First-principles data

InGaZnO4 in the amorphous state, O atom (bonded to 1 In, 1 Ga and 1 Zn at 1.84 to 2.02 Å), defect-free, melt-quenched sample 2 by LAK on r²SCAN geometries (remark: such values missed their lab check; a learned potential made the glass) -> quadrupole coupling C_Q of ¹⁷O 4.97 MHz
amorphous In-Ga-Zn oxide (In:Ga:Zn = 3:1:1), O atom (bonded to 1 In, 2 Ga and 1 Zn; 3.69 Å from the defect) at interstitial H (charge +1; as a hydroxyl; nearest metals Ga at 2.6 Å, In at 2.6 Å, In at 2.6 Å, In at 3.0 Å and Zn at 3.2 Å) by LAK on r²SCAN geometries (remark: such values missed their lab check; a learned potential made the glass) -> quadrupole coupling C_Q of ¹⁷O -2.47 MHz
amorphous multicomponent oxide with In, Ga and Zn cations in a mole ratio of 2:1:1, O atom (bonded to 2 In and 1 Zn; to 3 In and 1 Zn without the defect; 2.98 Å from the defect) at interstitial H (charge +1; as a hydroxyl; nearest metals Ga at 2.5 Å, In at 2.6 Å, In at 2.6 Å, Zn at 2.8 Å and In at 2.9 Å) by DFT-r2SCAN (remark: such values missed their lab check; a learned potential made the glass; the sign means little, as η is near 1) -> quadrupole coupling C_Q of ¹⁷O -2.56 MHz, field-gradient asymmetry η 0.99
amorphous In2O3, O atom (bonded to 4 In; 3.91 Å from the defect) at interstitial H (charge -1; as H on metal; nearest metals In at 1.9 Å, In at 1.9 Å, In at 2.7 Å, In at 2.7 Å and In at 3.4 Å) by HSE06 on r²SCAN geometries (remark: such values missed their lab check; a learned potential made the glass; usually not the lowest form at this charge; includes a lasting rearrangement of the glass) -> quadrupole coupling C_Q of ¹⁷O -1.54 MHz